CsRbHfI₆ [F4̄3m, No. 216]; GGA-PBEsol; bulk modulus K: 11 GPa